| compound | space group | case | method | remark | result |
|---|---|---|---|---|---|
| CuAu-ordered GaP0.5As0.5 | No. 115 | neutral Ga vacancy (V_{Ga}), 32-atom simulation cell | PBEsol | - | mean radial displacement of the defect's first coordination shell (positive outward) -0.259 Å; max. displacement of host atoms 0.381 Å |
| TlIn2P3(11-20) | No. 156 | 6.3 Å thick | r2SCAN | - | E_vac − E_VBM 5.30 eV |
| BeAlB | - | (110)-cut slab, approximately 9 Å thick, with Tl on the outermost Al sites | PBEsol | - | work function Φ 4.54 eV |
| NbV3Se8 | No. 12 | - | r2SCAN | - | average distance from V to its 6 nearest neighbors 2.523 Å |
| rock-salt NaF | - | Na-site Ag (Ag_{Na}), 1/16 substitution | LAK | doubtful: it includes the strain energy of another functional's geometry | ΔE_sub 3.46 eV |
| MnAlGe | - | (100)-cut slab, approximately 10 Å thick, with Na on the outermost Mn sites | PBE | - | work function Φ 2.22 eV |
| CaMgZn4As4 | No. 2 | - | r2SCAN | - | computed widest band gap in the vicinity of the Fermi level 0.478 eV; computed energy gap between occupied and unoccupied states 0.478 eV |
| vacancy-ordered double perovskite Cs2PbCl6 | Fm-3m | (110) surface, 15.3 Å film | PBE | - | CBM depth below vacuum 5.93 eV |